At the r²SCAN, quasi-harmonic to first order level, ordered Zr0.2Ti0.8C [No. 166] shows a mean linear thermal expansion at 300 K by r2SCAN of 6.4 10⁻⁶/K, a mean linear thermal expansion from 300 to 1000 K by r2SCAN of 7.9 10⁻⁶/K, a mean Grüneisen parameter at 300 K by r2SCAN of 1.73 and a thermal pressure coefficient at 300 K by r2SCAN of 4.73 MPa/K. According to r²SCAN, quasi-harmonic to first order, ZrSnO4 [No. 47] has a mean linear thermal expansion at 300 K by r2SCAN of 3.3 10⁻⁶/K, a mean linear thermal expansion from 300 to 1000 K by r2SCAN of 4.5 10⁻⁶/K, a mean Grüneisen parameter at 300 K by r2SCAN of 0.79 and a thermal pressure coefficient at 300 K by r2SCAN of 1.98 MPa/K.